{"compound": "Nb3Mo5", "space_group": "Im-3m", "method": "GGA-PBEsol", "formation energy [eV/atom]": -0.12}
{"compound": "Sc3AsTe", "space_group": "P2_1/m", "method": "PET-OMat-S (machine-learned potential)", "formation energy [eV/atom]": -1.02}
{"compound": "Nb5Se2", "space_group": "I4/mmm", "system": "sheet, 1 layer", "method": "MS-B86bl", "remark": "doubtful: it includes the strain energy of another functional's geometry", "formation energy [eV/atom]": -0.44}
{"compound": "Mn4RhAu3Sb4", "space_group": "P-43m", "method": "LAK", "formation energy [eV/atom]": -0.30}
{"compound": "YAgSe2", "space_group": "P-42_1m", "method": "LDA", "remark": "doubtful: it includes the strain energy of another functional's geometry", "formation energy [eV/atom]": -1.21}
{"compound": "zirconium germanate (ZrGeO4)", "space_group": "I4_1/amd", "method": "LDA", "formation energy [eV/atom]": -3.02}
{"compound": "Mg8Sn2Se5STe4", "space_group": "Pm", "method": "r²SCAN", "formation energy [eV/atom]": -1.04}
{"compound": "NbPtSi", "space_group": "Pnma", "method": "optB88-vdW", "remark": "doubtful: it includes the strain energy of another functional's geometry", "formation energy [eV/atom]": -0.70}
{"compound": "tribarium tungstate (Ba3WO6)", "space_group": "C2/m", "method": "HSE", "formation energy [eV/atom]": -2.70}
{"compound": "Cs4TeHI", "space_group": "I4mm", "method": "WC", "remark": "doubtful: it includes the strain energy of another functional's geometry", "formation energy [eV/atom]": -1.19}
{"compound": "Ba2IrO4", "space_group": "I4/mmm", "method": "HSE", "remark": "doubtful: it includes the strain energy of another functional's geometry", "formation energy [eV/atom]": -1.90}
{"compound": "Ru6Ta3Mo3Ni4", "space_group": "Fmm2", "method": "GGA-PBEsol", "formation energy [eV/atom]": -0.01}
{"compound": "ordered Hf0.8Zr0.2C", "space_group": "I4/mmm", "method": "r2SCAN+SOC", "remark": "doubtful: it includes the strain energy of another functional's geometry", "formation energy [eV/atom]": -1.12}
{"compound": "chalcopyrite copper gallium sulfide", "method": "WC", "remark": "doubtful: it includes the strain energy of another functional's geometry", "formation energy [eV/atom]": -0.61}
{"compound": "In3GaTe3Se", "system": "sheet", "method": "r²SCAN", "formation energy [eV/atom]": -0.47}
{"compound": "Ag2CuIn4", "space_group": "C2/m", "method": "GGA-PBEsol", "formation energy [eV/atom]": -0.02}
{"compound": "Ba2SrFe2SnO9", "space_group": "P-3m1", "method": "GGA-PBEsol", "formation energy [eV/atom]": -2.09}
{"compound": "Ni7Ge2Si", "space_group": "I4/mmm", "method": "PET-OMat-S (machine-learned potential)", "formation energy [eV/atom]": -0.28}
{"compound": "GeO2", "space_group": "C2/m", "method": "SevenNet-0 (machine-learned potential)", "formation energy [eV/atom]": -1.63, "measured": "GeO2 (phase not stated): formation enthalpy -580 kJ/mol, or -2.004 eV/atom (298 K)"}
{"compound": "Ca3MgSO3", "space_group": "Amm2", "method": "MACE-MPA-0 (machine-learned potential)", "formation energy [eV/atom]": -2.58}
{"compound": "Ba3Au2In7", "space_group": "R-3m", "method": "LDA", "remark": "doubtful: it includes the strain energy of another functional's geometry", "formation energy [eV/atom]": -0.50}
{"compound": "Sc5Ti3N8", "space_group": "R-3m", "method": "HSE", "formation energy [eV/atom]": -2.00}
{"compound": "Mg2SiGeO6", "space_group": "C2/m", "method": "r²SCAN", "formation energy [eV/atom]": -2.56}
{"compound": "Fr2GeAs2", "space_group": "Ibam", "method": "HSE", "formation energy [eV/atom]": -0.43}
{"compound": "ScGaIn2N4", "space_group": "Pm", "method": "LDA", "remark": "doubtful: it includes the strain energy of another functional's geometry", "formation energy [eV/atom]": -0.72}
{"compound": "AlYO3", "space_group": "C2/m", "method": "HSE", "formation energy [eV/atom]": -3.40, "measured": "AlYO3 (perovskite, Pnma): formation enthalpy -1813.4 kJ/mol (298 K)"}
{"compound": "Fe5Al3", "space_group": "Cmmm", "method": "LDA", "formation energy [eV/atom]": -0.34}
{"compound": "Hf4C2AsS", "space_group": "P-6m2", "method": "SevenNet-l3i5 (machine-learned potential)", "formation energy [eV/atom]": -1.19}
{"compound": "TaNb6C2N5", "space_group": "P-6m2", "method": "GGA-PBEsol", "formation energy [eV/atom]": -1.04}
{"compound": "Cs2Pb2IBr5", "space_group": "Cm", "method": "GGA-PBEsol", "formation energy [eV/atom]": -1.38}
{"compound": "Rb2ScAlF4Cl4", "space_group": "I4/mmm", "method": "r²SCAN", "formation energy [eV/atom]": -3.04}
{"compound": "SbS2", "space_group": "C2/m", "method": "rev-vdW-DF2", "formation energy [eV/atom]": -0.35}